- Bi2Ir (#225): HSE06 (remark: doubtful: it includes the strain energy of another functional's geometry) ΔE_f -0.04 eV atom⁻¹